First-principles data

cluster of 5 Fe atoms on Ru(0001) (no reaction with the surface) was studied in r2SCAN+rVV10 (remark: this method missed its lab check; the program warned about an electronic state; its magnetic state differs between methods), where its energy of the heaped or upright form less the flat-lying form equals 1.21 eV.
cluster of 4 Ti atoms on Cu(100) (no reaction with the surface) was studied in RPBE (remark: the same calculation in r2SCAN+rVV10 missed its lab check; its magnetic state differs between methods), where its energy of the heaped or upright form less the flat-lying form equals 0.90 eV.
Within RPBE, a 6-atom Co cluster on bare RuO2(110) (unreacted with the surface) (remark: the same calculation in r2SCAN+rVV10 missed its lab check; the slab's magnetism may be an artefact) is found to have an energy of the heaped or upright form less the flat-lying form of -0.08 eV.
Within rev-vdW-DF2, a 4-atom nickel nucleus on the clean GaN(10-10) surface (no reaction with the surface) (remark: the same calculation in r2SCAN+rVV10 missed its lab check) is found to have an energy of the heaped or upright form less the flat-lying form of 0.73 eV.
Sb_4 cluster adsorbed on a freestanding MoS2 monolayer with a top-side S vacancy concentration of 1/16 (no reaction with the surface) was studied in HSE06+D3(BJ)//r2SCAN+rVV10 (remark: the same calculation in r2SCAN+rVV10 missed its lab check; the flat form isn't level), where its energy of the heaped or upright form less the flat-lying form equals -2.95 eV.
cluster of 5 W atoms on Pt(111) (no reaction with the surface) was studied in r2SCAN+rVV10 (remark: this method missed its lab check; rests on an intact structure that is metastable against reacting with the surface; the program warned about an electronic state), where its energy of the heaped or upright form less the flat-lying form equals 0.33 eV.
Within RPBE, a 6-atom Ru cluster on Ir(111) (unreacted with the surface) (remark: the same calculation in r2SCAN+rVV10 missed its lab check; the program warned about an electronic state; its magnetic state differs between methods) is found to have an energy of the heaped or upright form less the flat-lying form of 0.97 eV.
Within RPBE, a 4-atom tungsten cluster supported on bare β-Mo2N(001) (no reaction with the surface) (remark: the same calculation in r2SCAN+rVV10 missed its lab check; rests on an intact structure that is metastable against reacting with the surface) is found to have an energy of the heaped or upright form less the flat-lying form of 1.21 eV.
monolayer WS2 with an adsorbed Mo_4 cluster (no reaction with the surface) was studied in r2SCAN+rVV10 (remark: this method missed its lab check; the flat form isn't level), where its energy of the heaped or upright form less the flat-lying form equals -0.62 eV.
Within DFT-PBEsol, a 2-atom cluster of copper on an α-cristobalite SiO2(101) slab terminated with 4.9 single silanols nm⁻² (no reaction with the surface) (remark: the same calculation in r2SCAN+rVV10 missed its lab check; may include a change of the surface itself) is found to have an energy of the heaped or upright form less the flat-lying form of -0.09 eV.
monolayer MoSe2 with an adsorbed Ir_5 cluster (no reaction with the surface) was studied in r2SCAN+rVV10 (remark: this method missed its lab check), where its energy of the heaped or upright form less the flat-lying form equals -1.58 eV.
an adsorbed tantalum cluster of 2 atoms on clean α-Al2O3(0001) (no reaction with the surface) was studied in rev-vdW-DF2 (remark: the same calculation in r2SCAN+rVV10 missed its lab check), where its energy of the heaped or upright form less the flat-lying form equals 0.77 eV.
Au3 adsorbed on clean wurtzite ZnO(10-10) (no reaction with the surface) was studied in r2SCAN+rVV10 (remark: this method missed its lab check; the flat form isn't level), where its energy of the heaped or upright form less the flat-lying form equals 0.27 eV.
a 6-atom Mg cluster on monolayer WSe2 (unreacted with the surface) was studied in DFT-PBEsol (remark: the same calculation in r2SCAN+rVV10 missed its lab check; rests on an intact structure that is metastable against reacting with the surface), where its energy of the heaped or upright form less the flat-lying form equals 0.21 eV.
Within r2SCAN+rVV10, a 2-atom platinum nucleus on the clean ZrN(100) surface (no reaction with the surface) (remark: this method missed its lab check; the program warned about an electronic state) is found to have an energy of the heaped or upright form less the flat-lying form of 1.19 eV.
a 3-atom iridium nucleus on the clean TiN(100) surface (no reaction with the surface) was studied in RPBE (remark: the same calculation in r2SCAN+rVV10 missed its lab check), where its energy of the heaped or upright form less the flat-lying form equals -0.60 eV.
a 5-atom tungsten nucleus on the clean TiC(100) surface (no reaction with the surface) was studied in DFT-PBEsol (remark: the same calculation in r2SCAN+rVV10 missed its lab check), where its energy of the heaped or upright form less the flat-lying form equals -0.74 eV.
cluster of 4 Mo atoms on W(110) (no reaction with the surface) was studied in r2SCAN+rVV10 (remark: this method missed its lab check), where its energy of the heaped or upright form less the flat-lying form equals 2.68 eV.
Within DFT-PBEsol, a supported Pt_3 cluster on bare c-TaN(100) with a distorted substrate (no reaction with the surface) (remark: the same calculation in r2SCAN+rVV10 missed its lab check; a soft, vacancy-free slab, unlike the real crystal) is found to have an energy of the heaped or upright form less the flat-lying form of 0.89 eV.
Within r2SCAN+rVV10, a 6-atom Al cluster on bare Si(100), with buckled dimers (p(2×2)) (unreacted with the surface) (remark: this method missed its lab check; the flat form isn't level) is found to have an energy of the heaped or upright form less the flat-lying form of 1.31 eV.
Within rev-vdW-DF2, a 3-atom aluminum nucleus on the clean MgO(100) surface (no reaction with the surface) (remark: the same calculation in r2SCAN+rVV10 missed its lab check) is found to have an energy of the heaped or upright form less the flat-lying form of 0.05 eV.
Within HSE06+D3(BJ)//r2SCAN+rVV10, a 2-atom Mo cluster on hydroxylated monoclinic HfO2(-111), with 2.3 terminal OH and 2.3 bridging OH per nm² (unreacted with the surface) (remark: the same calculation in r2SCAN+rVV10 missed its lab check) is found to have an energy of the heaped or upright form less the flat-lying form of 1.02 eV.
a 3-atom Sb cluster on bare tetragonal W2N(001), of the β-Mo2N type (unreacted with the surface) was studied in DFT-PBEsol (remark: the same calculation in r2SCAN+rVV10 missed its lab check; the surface is metastable, as it has a lower form), where its energy of the heaped or upright form less the flat-lying form equals 3.10 eV.
Within RPBE, cluster of 5 Cu atoms on Al(111) (no reaction with the surface) (remark: the same calculation in r2SCAN+rVV10 missed its lab check) is found to have an energy of the heaped or upright form less the flat-lying form of 0.75 eV.